With r2SCAN, we obtain for VCuPd2 (I-4m2) an average DOS within approximately ±0.2 eV of the Fermi level of 0.614 states/eV per atom, an average Fermi velocity of 3.783 10⁵ m/s, a degree of spin polarisation around EF of 58.48 % and a largest local spin magnetic moment μ_spin of 1.646 Bohr magnetons. Calculations on Ti2NbV2Fe (C2/m) with LDA (remark: doubtful: the average over energy may be far from the value at the Fermi level itself, and can even change the other way) yield an average DOS within approximately ±0.2 eV of the Fermi level of 0.885 states/eV per atom. Calculations on Mg3Ir2ZnSi2 (P3m1) with rVV10 yield an average DOS within approximately ±0.2 eV of the Fermi level of 0.227 states/eV per atom. With PBEsol, we obtain for BaMg3La2 (P4/mmm) (-4.5% uniaxial deformation along [110], cell otherwise fixed) an average DOS within approximately ±0.2 eV of the Fermi level of 0.905 states/eV per atom, an E_strain of 13.74 meV atom⁻¹ and a σ_uniaxial (tensile > 0) of -3.115 GPa. With MS-B86bl, we obtain for Cu2IrHg (P4/mmm) (lattice parameters set to Cu2IrZn values) an average DOS within approximately ±0.2 eV of the Fermi level of 0.484 states/eV per atom and an average Fermi velocity of 5.201 10⁵ m/s. Calculations on NbReS3Se (P3m1) with PBEsol yield an average DOS within approximately ±0.2 eV of the Fermi level of 0.723 states/eV per atom, a degree of spin polarisation around EF of 12.60 % and a largest local spin magnetic moment μ_spin of 0.355 Bohr magnetons. Calculations on FrPtF6 (R-3m) (ε_biax = +2% in the (0001) plane, all other strains zero) with HSE03 yield an average DOS within approximately ±0.2 eV of the Fermi level of 0.697 states/eV per atom, an E_strain of -0.479 meV atom⁻¹ and a mean in-plane normal stress in the tension-positive convention of 0.160 GPa. Calculations on AuCd4 (I4/mmm) with PBEsol yield an average DOS within approximately ±0.2 eV of the Fermi level of 0.281 states/eV per atom. Calculations on MgHfPt2 (Fm-3m) with r2SCAN yield an average DOS within approximately ±0.2 eV of the Fermi level of 0.435 states/eV per atom, an average Fermi velocity of 8.530 10⁵ m/s, a GH of 44.26 GPa, an E_VRH of 122.3 GPa, an elastic modulus C11 of 201.3 GPa and an elastic modulus C12 of 158.4 GPa. With r2SCAN, we obtain for LaYGa2 (Amm2) an average DOS within approximately ±0.2 eV of the Fermi level of 0.603 states/eV per atom, an average Fermi velocity of 2.676 10⁵ m/s, a directionally averaged bare plasma frequency of 2.315 eV and a bulk resistivity × MFP, directional mean of 28.84 10⁻¹⁶ Ω m². With GFN1-xTB (tight binding), we obtain for PbSi3CGe3 (Pmm2) (+2.4% (100) biaxial strain) an average DOS within approximately ±0.2 eV of the Fermi level of 0.025 states/eV per atom, an E_strain of 11.39 meV atom⁻¹ and a mean in-plane normal stress in the tension-positive convention of 3.301 GPa. With r2SCAN, we obtain for SnCSi (Imm2) (+2.4% biaxial strain in the (001) plane, other dimensions held) an average DOS within approximately ±0.2 eV of the Fermi level of 0.162 states/eV per atom, an E_strain of 14.88 meV atom⁻¹ and a mean in-plane normal stress in the tension-positive convention of 5.502 GPa. Calculations on NbW3 (Immm) with r2SCAN yield an average DOS within approximately ±0.2 eV of the Fermi level of 0.374 states/eV per atom and an average Fermi velocity of 8.008 10⁵ m/s. With r2SCAN, we obtain for NbMoCN (R3m) an average DOS within approximately ±0.2 eV of the Fermi level of 0.369 states/eV per atom and an average Fermi velocity of 5.362 10⁵ m/s. With r2SCAN+rVV10, we obtain for SrMgAg2Si2 (P-3m1) an average DOS within approximately ±0.2 eV of the Fermi level of 0.386 states/eV per atom. With LDA, we obtain for InLa2 (I4/mmm) an average DOS within approximately ±0.2 eV of the Fermi level of 1.050 states/eV per atom and an average Fermi velocity of 3.847 10⁵ m/s.